Computed values

* gaseous HfCl(NH3)⁺, singlet, cation of: amminechlorohafnium: ωB97X-D3(BJ) Hf–Cl separation 2.256 Å, Hf–N separation 2.319 Å, Cl-Hf-N bond angle 156 deg